DFT results

r2SCAN+rVV10 run on Pr6RhBr10 (P-1) finished: net moment without 4f moments = 0.00 μB per formula unit
r2SCAN+rVV10 run on Cs6HoS4 (P6_3mc) (remark: 4f levels left out) finished: net moment without 4f moments = 0.00 μB per formula unit